Simulation summary

r2SCAN+rVV10, against HSE06's band edges run on ordered Mg₀.₈Zn₀.₂Se (No. 160), silicon-for-selenium substitution finished: depth of the donor charge transition level from the CBM = 1.80 eV, acceptor level position above Ev = 2.18 eV, depth of the deepest CTL from the closest band edge = 1.25 eV
r2SCAN, against HSE06's band edges run on Hf7SiO16 (P1), interstitial C finished: depth of the donor charge transition level from the CBM = 2.58 eV, depth of the deepest CTL from the closest band edge = 2.93 eV
r2SCAN+rVV10 run on Sc2IrAg (Fm-3m) finished: compression modulus = 137 GPa
r²SCAN run on Ir₂Ta₂Ca (No. 139), (001) slab finished: workfunction = 3.1 eV
r2SCAN+U with 2 eV on V run on V3O7 (C2/c), (100) surface, on: anion, u: V 2 finished: H adsorption energy at an anion site = -1.40 eV
r²SCAN run on Hf2Zr3N4 (C2/m) finished: shear elastic modulus = 119 GPa, Young modulus = 305 GPa
r²SCAN run on Au2In2TeS3 (C2) finished: formation energy = -0.4 eV/atom
the study of a defect in HSE06 (with r2SCAN's lattice and size correction) run on monoclinic ZrO₂ (No. 14), chromium-for-zirconium substitution finished: donor level below the CBM (HSE06) = 4.34 eV, defect acceptor ionization energy EA − EV calculated with HSE06 = 1.53 eV, deepest defect level from the nearest band edge (HSE06) = 1.53 eV